DFT results

formula  symmetry  case  functional  remark  result
SiSrZn  P-6m2, hexagonal  -  optPBE-vdW  -  volume per atom 24 Å^3/atom
stannite-type Cu2SiTe4Zn  -  Hg dopant on a Cu site, 25% Hg  r²SCAN  -  a-axis length 6.128 angstrom; cell length c 11.98 angstrom; average bond length at the dopant site (4 nearest neighbors) 2.809 angstrom; ΔV_atom/V_atom 5.741 %
In4GaP4As  I-4m2  (100) surface, 6.2 Å film  HISS+SOC  -  computed Eg 1.0 eV
CuFePd4Pt3  Fmm2, orthorhombic  -  PBEsol+DMFT  -  computed Eg 0.0 eV
stannite-type CdCu2GeTe4  -  Cr dopant on a Cu site, 1 in 8  MS0  doubtful: the moment doesn't fit the electron count, so bands are partly filled on this k-mesh  computed largest energy gap near the Fermi level 0.255 eV; computed HOMO-LUMO gap 0.000 eV
HfO9Sr3V2  P-3m1, trigonal  Bi dopant on a vanadium site, 1 in 4  PBEsol  -  substitutional energy 5.4 eV
BaF8Mo2  Immm, orthorhombic  -  r²SCAN  not the ground state  computed Eg 2.0 eV
BrLiO2Po(010)  P21/m, monoclinic  8.2 Å film  PBEsol  -  specific surface energy 0.4 J/m2
Hg2Zn3S4Se  I-4m2  (100) surface, 7.9 Å film  HSE06  -  ionization potential 6.2 eV
MoSi2-type Al2Os(110)  -  8.9 Å film  r²SCAN  -  work function 4.6 eV
Nb3B2  P4/mbm  Ga substituting for Nb (12-fold site), 1 in 18  BEEF-vdW  -  electronic density of states near the Fermi level (within about 0.4 eV) 0.348 states/eV per atom
cesium uranate(100)  I4/mmm, tetragonal  10.9 Å film  HSE06  -  ionization potential 4.2 eV
BCaPdPt3  P6/mmm, hexagonal  Sr dopant on a Ca site (18-fold site), 16.7% Sr  r²SCAN  -  electronic density of states near the Fermi level (within about 0.4 eV) 0.405 states/eV per atom
IrPdSi2  P21/m  -  r²SCAN  -  min. optical phonon freq. at Γ (imag. as negative) 88.06 cm^-1
Al6AsP5  C2, monoclinic  -  PBEsol  -  static k value 11
Mg4AgGa5  P4/mmm  (110) surface, 4.2 Å film  PBEsol  doubtful  electronic density of states near the Fermi level (within about 0.2 eV) 0.387 states/eV per atom
CoF6Li2Mg  R3, rhombohedral  -  PBEsol  -  volume per atom 10 Å^3/atom
AlB8Mg3  P6/mmm, hexagonal  neutral B on the Al site, 48-atom cell  SOGGA  -  electronic density of states near the Fermi level (within about 0.4 eV) 0.203 states/eV per atom
EuGe3Pd(100)  I4mm, tetragonal  6.6 Å film  r²SCAN  -  electronic density of states near the Fermi level (within about 0.2 eV) 0.720 states/eV per atom; degree of spin polarisation around EF 42.75 %; largest atomic spin magnetic moment 6.889 μ_B
Ir2RhY3Zn3  P-62m, hexagonal  -  PET-OMAD-S (machine-learned potential)  -  Hill-averaged shear modulus GH 41.46 GPa; polycrystalline Young's modulus (Hill) 111.0 GPa; elastic tensor component C11 161.2 GPa; elastic tensor component C12 79.18 GPa; elastic tensor component C13 99.50 GPa; elastic tensor component C33 155.8 GPa
O7V2Y2(110)  C2/m, monoclinic  10.7 Å film  PBEsol  -  largest atomic spin magnetic moment 1.084 μ_B
Sn2SrTe3(010)  C2/m, monoclinic  13.7 Å film  PBEsol  -  specific surface energy 0.5 J/m2
SeTa2Te2  C2/m, monoclinic  freestanding sheet, 2 layers  LDA  -  work function 5.1 eV
Ir2La5Sb  Fmmm, orthorhombic  neutral Sb monovacancy, 32-atom cell  r²SCAN  -  electronic density of states near the Fermi level (within about 0.4 eV) 0.888 states/eV per atom
PtS4Sn  P3m1, trigonal  neutral interstitial Ar atom, 24-atom cell, from the pure elements  rev-vdW-DF2  -  formation enthalpy 2.3 eV
As3GaIn5P3  Pm, monoclinic  Al dopant on an In site (site 2 of 5), 1 in 10  r²SCAN  -  a-axis length 7.232 angstrom; lattice parameter b 4.163 angstrom; cell length c 10.21 angstrom; average bond length at the dopant site (4 nearest neighbors) 2.444 angstrom; ΔV_atom/V_atom -1.896 %
Ni3Pd5  P4/mmm, tetragonal  Ag dopant on a Ni site (site 1 of 2), 16.7% Ag  PBEsol  -  electronic density of states near the Fermi level (within about 0.4 eV) 1.417 states/eV per atom; degree of spin polarisation around EF -46.38 %; net μ_spin per cell 6.698 μ_B; largest atomic spin magnetic moment 0.850 μ_B
CoIr2Mo  I4/mmm, tetragonal  neutral interstitial H atom, 32-atom cell, from the pure elements  r2SCAN+rVV10  doubtful: it includes the strain energy of another functional's geometry  formation enthalpy 0.3 eV
LiYI4  P2/m  -  HSE06+D3  -  computed minimum direct band gap 3.204 eV
Al3CuLa3Si2  P31m, trigonal  -  r²SCAN  -  a-axis length 7.234 angstrom; cell length c 4.396 angstrom
AsInS4  I-4, tetragonal  -  PBEsol  -  computed largest energy gap near the Fermi level 1.686 eV; computed HOMO-LUMO gap 1.686 eV
NbTa3W3  Amm2, orthorhombic  -  PET-MAD-S 1.6 (machine-learned potential)  -  volume per atom 17 Å^3/atom